{"compound": "CdGeO₃ perovskite (001) surface", "space_group": "No. 62", "system": "10.5-Å-thick slab", "method": "HSE", "mean distance to the nearest neighbour [Å]": 1.935, "distance between the film's outermost nuclei [Å]": 9.679, "shortest distance between two atoms [Å]": 1.774}
{"compound": "La2Zn6Ge3", "space_group": "P-62m", "system": "(10-10) surface, 6.6 Å film", "method": "r²SCAN", "mean distance to the nearest neighbour [Å]": 2.634, "distance between the film's outermost nuclei [Å]": 5.010, "shortest distance between two atoms [Å]": 2.495}
{"compound": "CrRu5", "space_group": "Cm", "system": "(010) surface, 8.0 Å film", "method": "GGA-PBEsol", "mean distance to the nearest neighbour [Å]": 2.489, "distance between the film's outermost nuclei [Å]": 6.557, "shortest distance between two atoms [Å]": 2.318}
{"compound": "IrZn₈ (100) surface", "space_group": "No. 139", "system": "4.1-Å-thick slab", "method": "r²SCAN", "mean distance to the nearest neighbour [Å]": 2.632, "distance between the film's outermost nuclei [Å]": 2.729, "shortest distance between two atoms [Å]": 2.592}
{"compound": "V₂CoNiSi₂ (112̄0) surface", "space_group": "No. 166", "system": "7.6-Å-thick slab", "method": "r²SCAN", "mean distance to the nearest neighbour [Å]": 2.273, "distance between the film's outermost nuclei [Å]": 5.886, "shortest distance between two atoms [Å]": 2.237}
{"compound": "Cd₃Hg₂SeTe₄ (112̄0) surface", "space_group": "No. 160", "system": "9.1-Å-thick slab", "method": "HSE", "mean distance to the nearest neighbour [Å]": 2.735, "distance between the film's outermost nuclei [Å]": 7.534, "shortest distance between two atoms [Å]": 2.613}
{"compound": "InGaAl2P4", "space_group": "I-42m", "system": "(100) surface, 8.4 Å film", "method": "HSE", "mean distance to the nearest neighbour [Å]": 2.378, "distance between the film's outermost nuclei [Å]": 8.056, "shortest distance between two atoms [Å]": 2.268}
{"compound": "Po2Bi2S", "space_group": "R-3m", "system": "sheet, 1 layer", "method": "HSE06+D3", "mean distance to the nearest neighbour [Å]": 3.039, "height between the outermost atoms [Å]": 7.114, "lattice constant a [Å]": 4.285}
{"compound": "Ti2Mo3S10", "space_group": "Cm", "system": "sheet, 2 layers", "method": "r2SCAN+D3(BJ)", "mean distance to the nearest neighbour [Å]": 2.400, "height between the outermost atoms [Å]": 9.076, "mean spacing of the layers [Å]": 6.004}
{"compound": "SrRuGa (101) surface", "space_group": "No. 129", "system": "11.3-Å-thick slab", "method": "r²SCAN", "mean distance to the nearest neighbour [Å]": 2.644, "distance between the film's outermost nuclei [Å]": 10.43, "shortest distance between two atoms [Å]": 2.428}
{"compound": "MnCo4", "space_group": "I4/m", "system": "(100) surface, 8.2 Å film", "method": "r²SCAN", "mean distance to the nearest neighbour [Å]": 2.389, "distance between the film's outermost nuclei [Å]": 7.523, "shortest distance between two atoms [Å]": 2.331}
{"compound": "MgRuGa₂ (010) surface", "space_group": "No. 14", "system": "3.7-Å-thick slab", "method": "r²SCAN", "mean distance to the nearest neighbour [Å]": 2.498, "distance between the film's outermost nuclei [Å]": 3.057, "shortest distance between two atoms [Å]": 2.396}